Simulation summary

compound; space group; case; method; net unpaired spin inside the atomic Voronoi polyhedron [electrons]
monoclinic HfO2; P21/c; Ba on Hf's site next to Ti on Hf's site, charge -3, spin 1/2, about C1 symmetry, nucleus: Hf with 7 O at 2.06 to 2.21 Å, 3.2 Å from the atom with the most spin; r²SCAN on HSE06 geometries; 0.001